{"formula": "KAuCl2", "sg": "P63/mmc", "case": "(11-20) surface, 12.4 Å film", "xc": "HSE06", "electron affinity [eV]": 1.93}
{"formula": "Ga2 In6 Se7 Te1", "sg": "Cm", "case": "ultrathin sheet, 1-layer slab", "xc": "rVV10", "remark": "doubtful", "electron affinity [eV]": 4.61}
{"formula": "CaIrO3-type magnesium metasilicate(110) slab", "case": "film thickness 10.3 Å", "xc": "TASK", "electron affinity [eV]": 0.50}
{"formula": "Ba1 Li2 Si1 Te4(100) slab", "sg": "I-42m", "case": "film thickness 7.5 Å", "xc": "HSEsol", "electron affinity [eV]": 3.71}
{"formula": "Al1 Sb1 Te1 Zn1(11-20) slab", "sg": "R3m", "case": "film thickness 8.7 Å", "xc": "HSE12", "electron affinity [eV]": 3.48}
{"formula": "Cd1 Cl3 F1 Rb2(010) slab", "sg": "Immm", "case": "film thickness 12.9 Å", "xc": "PBEsol", "electron affinity [eV]": 2.87}
{"formula": "Bi1 S6 Sc3(010) slab", "sg": "P2_1/m", "case": "film thickness 3.8 Å", "xc": "r2SCAN", "electron affinity [eV]": 4.03}
{"formula": "SrPtTeO6", "sg": "P312", "case": "(11-20) surface, 10.5 Å film", "xc": "r2SCAN", "electron affinity [eV]": 5.12}
{"formula": "LiBa2CuP2", "sg": "P-6m2", "case": "(11-20) surface, 4.3 Å film", "xc": "HLE16", "electron affinity [eV]": 1.53}
{"formula": "C1 Ge3 Sn2(100) slab", "sg": "Imm2", "case": "film thickness 3.9 Å", "xc": "HSE06", "electron affinity [eV]": 3.88}
{"formula": "I2 Mg2 Se1", "sg": "R-3m", "case": "ultrathin sheet, 3L", "xc": "rMS-RPBEl", "electron affinity [eV]": 3.01}
{"formula": "Na2 Pd1 Se2(100) slab", "sg": "Cmc2_1", "case": "film thickness 7.4 Å", "xc": "optB88-vdW", "electron affinity [eV]": 3.54}
{"formula": "H6 Na2 O6 Pt1", "sg": "P-3", "case": "ultrathin sheet, 1-layer slab", "xc": "LDA", "electron affinity [eV]": 1.97}
{"formula": "titanium disulphide (TiS2)", "sg": "R3m", "case": "ultrathin sheet, 2L", "xc": "rev-vdW-DF2", "remark": "doubtful", "electron affinity [eV]": 6.22}
{"formula": "Hf2 Se8 Ti1 Zr1", "sg": "C2/m", "case": "ultrathin sheet, 1-layer slab", "xc": "r²SCAN+D3(BJ)", "electron affinity [eV]": 5.32}
{"formula": "CuGePS", "sg": "R3m", "case": "(11-20) surface, 9.3 Å film", "xc": "r²SCAN+rVV10+SOC", "electron affinity [eV]": 4.83}